Computed values

amorphous MoO3 slab with a surface OH density of 4.1 per nm², modeling the native oxide on molybdenum, reaction Ru(EtCp)2 → C14H17Ru* + H* (by C-H scission; Ru(EtCp)2 = bis(ethylcyclopentadienyl)ruthenium) at a full inhibitor layer of bis(dimethylamino)dimethylsilane (bound by SiMe2(NMe2)2 + H* → SiC4H12N* + C2H7N; 2.0 per nm²), less one molecule per cell,, 1.46 nm² periodic slab model by rev-vdW-DF2//r2SCAN+rVV10 (remark: not checked against measurements; from a constrained structure, not a true saddle; one patch of a glass that a learned potential made) -> transition-state energy (relative to the separated reactants) 0.52 eV, shift of the transition-state energy by the inhibitor (inhibited less uninhibited surface, each at its best site) 0.27 eV
clean Cu(111), reaction Ru(EtCp)2 → Ru(EtCp)* + EtCp* (Ru(EtCp)2 = bis(ethylcyclopentadienyl)ruthenium) at a full inhibitor layer of butylphosphonic acid (bound by BuPO3H2 → PC4H10O3* + ½ H2; 5.4 per nm²), less one molecule per cell,, surface cell area 1.48 nm², p = 10 Pa by transition-state theory on rev-vdW-DF2//r2SCAN+rVV10 (remark: not checked against measurements; a surface atom is drawn up, over an unknown barrier; from a constrained structure, not a true saddle; the inhibitors move aside, over an unknown barrier; the reference layer relaxed to a lower form; with estimated vibrations) -> log10 of the rate constant of the reaction from the adsorbed state in s⁻¹ (250 °C) -23.4
bare Rh(111) versus amorphous SiO2 with 4.1 OH per nm², initial uptake of tricarbonyl(trimethylenemethane)ruthenium with no inhibitor, precursor at 10 Pa by transition-state theory on r2SCAN+rVV10 (no better than guessing on published processes) (remark: this method missed its lab check on sticking probabilities; first steps on ideal surfaces, not a film's selectivity; one patch of a glass that a learned potential made; the reference surface relaxed to a lower form; the slab has a lower form; this approach missed its lab check on selectivity; uptake on Rh(111) may be too high) -> log10 of the uptake rate on Rh(111) over that on SiO2 (150 °C) 7.6
a-SiO2 slab with 4.1 surface OH per nm², reaction RuCpEt(CO)2 → Ru(C5H5)Et(CO)* + CO (RuCpEt(CO)2 = dicarbonyl(cyclopentadienyl)(ethyl)ruthenium) at a full inhibitor layer of bis(dimethylamino)dimethylsilane (bound by SiMe2(NMe2)2 + H* → SiC4H12N* + C2H7N; 2.1 per nm²), 1.45 nm² periodic slab model by r2SCAN+rVV10 (remark: not checked against measurements; from a constrained structure, not a true saddle; one patch of a glass that a learned potential made; the slab has a lower form) -> transition-state energy (relative to the separated reactants) 2.08 eV, activation barrier (from the adsorbed state) 2.86 eV, shift of the transition-state energy by the inhibitor (inhibited less uninhibited surface, each at its best site) 0.74 eV
bare W(110), ZrCl4 adsorbed on a full inhibitor layer of aniline (bound by aniline → C6H6N* + ½ H2; 2.7 per nm²), 1.48 nm² cell by r2SCAN+rVV10 (remark: not checked against measurements) -> molecular adsorption energy (negative if bound) -0.80 eV
clean TiN (100) facet, (1,3-cyclohexadiene)(p-cymene)ruthenium adsorbed on a full inhibitor layer of aniline (bound by aniline → C6H6N* + ½ H2; 4.5 per nm²), 1.78 nm² periodic slab model by optB88-vdW//r2SCAN+rVV10 (remark: not checked against measurements) -> molecular adsorption energy (negative if bound) -0.83 eV
amorphous Al2O3 bearing 7.2 fluorine atoms per square nanometer, (1-ethyl-1,4-cyclohexadiene)(ethylbenzene)ruthenium adsorbed, 1.11 nm² periodic slab model by transition-state theory on r2SCAN+rVV10 (remark: not checked against measurements; one patch of a glass that a learned potential made; the slab has a lower form) -> Arrhenius activation energy of molecular desorption (250 °C) 1.34 eV, log10 of the prefactor of molecular desorption in s⁻¹ (250 °C) 18.9, log10 of the rate constant of molecular desorption in s⁻¹ (150 °C) 3.0, log10 of the rate constant of molecular desorption in s⁻¹ (250 °C) 6.0, log10 of the rate constant of molecular desorption in s⁻¹ (350 °C) 8.1, log10 of the rate constant of molecular desorption in s⁻¹ (450 °C) 9.6
model native oxide of W (amorphous WO3, 4.1 OH per nm²) bearing O-MoOCl3* from O-H* + MoOCl4 → O-MoOCl3* + HCl, reaction MoOCl3* + H2 → MoHOCl2* + HCl, surface cell area 1.46 nm², p = 10 Pa by transition-state theory on optB88-vdW//r2SCAN+rVV10 (remark: not checked against measurements; one patch of a glass that a learned potential made; the precursor's own reaction is doubtful; the reference surface relaxed to a lower form) -> log10 of the net rate per site in s⁻¹, ignoring competing reactions (150 °C) -13.7, log10 of the net rate per site in s⁻¹, ignoring competing reactions (250 °C) -10.6, log10 of the net rate per site in s⁻¹, ignoring competing reactions (350 °C) -8.6, log10 of the net rate per site in s⁻¹, ignoring competing reactions (450 °C) -7.1